First-principles data

Task: estimate the r2SCAN result for Ba3In2O5ClF [No. 107].
Answer: net magnetization 0.0 Bohr magnetons per atom

Task: estimate the r2SCAN+rVV10 result for CrSbSe4 [P2/m] (remark: the magnetic order is undecided).
Answer: net magnetization 0.0 Bohr magnetons per atom

Q: What does r2SCAN give for Hf4N5 [No. 12]?
A: The net magnetization is 0.0 Bohr magnetons per atom.

Q: What does r2SCAN+rVV10 give for V2Mo2O11 [No. 166]?
A: The net magnetization is 0.0 Bohr magnetons per atom.

Q: What does vdW-DF3-opt2 give for 2H-TaSe2 [P63/mmc]?
A: The net magnetization is 0.0 Bohr magnetons per atom.

Task: estimate the r2SCAN result for Fe3Ir [No. 225].
Answer: net magnetization 2.4 Bohr magnetons per atom

Q: What does r2SCAN give for Hf20Ag3Sn12Ge [No. 162]?
A: The net magnetization is 0.0 Bohr magnetons per atom.

Task: estimate the HSE06 result for Mg2SnSiN4 [No. 121].
Answer: net magnetization 0.0 Bohr magnetons per atom